First-principles data

According to r2SCAN meta-GGA, a neutral Li interstitial in TlHgInCl6 (P312) (27-atom cell) has a largest shift of a host atom of 0.319 Å.
At the r²SCAN+SOC level, Zn substituting for Ga (4-fold site) in Sr2Pt4Ga3Si (C222) (1 in 9) shows a density of states within about 0.4 eV of the Fermi level of 0.411 states/eV per atom.